Compound  Case  Theory  Remark  Result
splitting of adsorbed CH into C and H adatoms on N/Ti-terminated TiN(100)  -  rev-vdW-DF2  this method missed its lab check  activation barrier from the adsorbed reactant 1.47 eV
the reaction CCHCO* → CHC* + CO* on Mo(110)  -  rev-vdW-DF2  this method missed its lab check  activation barrier from the adsorbed reactant 0.73 eV
reaction Rh(C2H4)2(Cp)* → Rh(C2H4)2* + (Cp)* on Rh(111)  -  rev-vdW-DF2  this method missed its lab check; the path may rise further; only an estimate, as no saddle converged  activation barrier from the adsorbed reactant 0.54 eV; energy of the transition state relative to the gas-phase reactant -0.87 eV
the reaction Ru(CH3C(CH)C(CH2)CH3)* → Ru* + CH3C(CH)C(CH2)CH3* on Ru(10-11)  -  RPBE//rev-vdW-DF2  -  activation barrier from the adsorbed reactant 0.54 eV
elementary step Ir(cyclo[CCHCHCHCH])(COD)* → Ir(COD)* + cyclo[CCHCHCHCH]* over Ir(111)  cod: 1,5-cyclooctadiene  optB88-vdW//rev-vdW-DF2  the same calculation in rev-vdW-DF2 missed its lab check; the saddle has no imaginary mode on a rigid slab  activation barrier from the adsorbed reactant 0.54 eV
SiH2F(a) → SiH2(a) + F(a) on the Si-terminated (111) face of TiSi2, Strukturbericht C54  -  optB88-vdW//rev-vdW-DF2  the same calculation in rev-vdW-DF2 missed its lab check  activation barrier from the adsorbed reactant 0.31 eV
SiH2F2* → SiHF2* + H* on the Si-terminated tetragonal MoSi2(112) surface  -  r2SCAN+rVV10//rev-vdW-DF2  the same calculation in rev-vdW-DF2 missed its lab check; the barrier may be too low, as DFT didn't follow the whole path  activation barrier from the adsorbed reactant 0.32 eV; energy of the transition state relative to the gas-phase reactant 0.05 eV